Simulation summary

We ran DFT (PBEsol) on Fe₂Pd₇ [Fmmm] (ferromagnetic (110) planes stacked antiferromagnetically) and found that its mass per unit volume is 11.26 g/cc and its average distance from each atom to its closest neighbor is 2.631 Å. We ran DFT (PBEsol) on MnFeGe2 [Cmmm] and found that its mass per unit volume is 8.980 g/cc and its average distance from each atom to its closest neighbor is 2.478 Å. We ran r2SCAN meta-GGA on CsCdCO₃F [P-6m2] and found that its mass per unit volume is 4.868 g/cc, its average distance from each atom to its closest neighbor is 1.845 Å, its unit-cell parameter a is 5.147 Å, its c-axis length is 4.823 Å and its ⟨d⟩ from the Cs site to its 9 NNs is 2.951 Å. When VWIn [P3m1] is calculated with r2SCAN meta-GGA, the mass per unit volume is 11.75 g/cc, the average distance from each atom to its closest neighbor is 2.725 Å, the unit-cell parameter a is 4.520 Å, the c-axis length is 2.793 Å and the ⟨d⟩ from the In site to its 14 NNs is 2.949 Å. We ran DFT (PBEsol) on ZnN₂O₆ [Pa-3] (-2.4% uniaxial deformation along [110]) and found that its mass per unit volume is 3.012 g/cc, its average distance from each atom to its closest neighbor is 1.351 Å, its shortest O nearest-neighbour distance is 1.256 Å, its maximum first-shell O–neighbour separation r_max is 1.260 Å and its average Poisson strain is 0.824 %. We ran r2SCAN meta-GGA on ordered HgS₀.₆Se₀.₄ [Cm] and found that its mass per unit volume is 7.585 g/cc, its average distance from each atom to its closest neighbor is 2.587 Å, its unit-cell parameter a is 14.17 Å, its unit-cell parameter b is 4.271 Å, its c-axis length is 10.46 Å and its conventional-cell β is 119.6 deg. We ran r2SCAN meta-GGA on Nb3Au [Pm-3n] (+1.5% uniaxial strain along [001]) and found that its mass per unit volume is 11.06 g/cc, its average distance from each atom to its closest neighbor is 2.679 Å, its shortest Au nearest-neighbour distance is 2.908 Å, its maximum first-shell Au–neighbour separation r_max is 2.944 Å and its average Poisson strain is -0.362 %. We ran r2SCAN meta-GGA on WCo₃ [Pm-3n] and found that its mass per unit volume is 12.64 g/cc, its average distance from each atom to its closest neighbor is 2.347 Å, its unit-cell parameter a is 4.559 Å and its ⟨d⟩ from the Co site to its 14 NNs is 2.649 Å.